DFT results

amorphous HfO2 film surface with an areal OH density of 6.7/nm², methoxo(methyl)bis(methylcyclopentadienyl)hafnium adsorbed on a full inhibitor layer of trimethoxy(propyl)silane (bound by Si(nPr)(OMe)3 + H* → SiC5H13O2* + CH4O; 2.5 per nm²), less one molecule per cell,, at a gas pressure of 10 Pa, in a 1.19 nm² simulation cell | transition-state theory on rev-vdW-DF2//r²SCAN+rVV10 (remark: not checked against measurements; one patch of a glass that a learned potential made; with estimated vibrations) | log10 of the equilibrium fractional coverage by the intact molecule, ignoring reactions (250 °C) -6.4
bare W(110), Hf(NO3)4 adsorbed on a full inhibitor layer of (dimethylamino)trimethylsilane (bound by SiMe3(NMe2) → SiC5H14N* + ½ H2; 2.0 per nm²), 1.48 nm² cell, gas at 10 Pa | transition-state theory on rev-vdW-DF2//r²SCAN+rVV10 (remark: not checked against measurements; the adsorbed precursor is ionized, so this holds only at about one per cell; with estimated vibrations) | log10 of the equilibrium fractional coverage by the intact molecule, ignoring reactions (250 °C) -4.5
amorphous WO3 with 4.1 OH per nm² (a model of tungsten's native oxide), bis(ethylcyclopentadienyl)ruthenium adsorbed on a full inhibitor layer of butylphosphonic acid (bound by BuPO3H2 + OH* → PC4H10O3* + H2O; 1.4 per nm²), 1.46 nm² cell, gas at 10 Pa | transition-state theory on HSE06-D3(BJ)//r²SCAN+rVV10 (remark: not checked against measurements; its electronic state is in doubt; one patch of a glass that a learned potential made; with estimated vibrations) | log10 of the equilibrium fractional coverage by the intact molecule, ignoring reactions (250 °C) -4.1
amorphous Si3N4 with 4.3×10¹⁴ cm⁻² NH2 and 4.3×10¹⁴ cm⁻² NH, dicarbonyl(cyclopentadienyl)(ethyl)ruthenium adsorbed, at a gas pressure of 10 Pa, in a 1.16 nm² simulation cell | transition-state theory on ωB97M-V//r²SCAN+rVV10 (remark: not checked against measurements; one patch of a glass that a learned potential made; the slab has a lower form) | log10 of the equilibrium fractional coverage by the intact molecule, ignoring reactions (250 °C) -6.2